Calculated properties

With r2SCAN on HSE06 geometries, we obtain for Nb on Hf's site next to Si on Hf's site in monoclinic HfO2 [P21/c] (charge -1, spin 1, about C1 symmetry, nucleus: Hf with 7 O at 2.04 to 2.27 Å, 3.3 Å from the atom with the most spin) (remark: hardly checked against measurements for such a metal; the isotropic part lacks core polarization) an isotropic component of the ¹⁷⁷Hf hyperfine tensor of 3.48 MHz and a ¹⁷⁷Hf dipolar HFC A$_{dip}$ (A∥ = A$_{iso}$ + 2A_dip) of -0.15 MHz.